Computed values

- cubic RbCdF3: r2SCAN shear modulus 26 GPa, elastic modulus (E) 70 GPa; vs experiment: shear modulus 25.7 GPa (cubic perovskite, 298 K, Hill average of single-crystal elastic constants, ultrasonic pulse)
- BaAg2GeS4 (I222): r2SCAN crystallographic density Dx 4.80 g/cc, cohesive energy per atom 3.85 eV/atom; vs experiment: BaAg2GeS4 (tetragonal, I-42m): density 4.898 g/cm³ (calculated from X-ray cell)
- BiZn7O3F13 (P21/m): r2SCAN+rVV10 volume per atom 12 A^3/atom
- Sr3TeS2 (C2/m): r2SCAN+rVV10 volume per atom 30 A^3/atom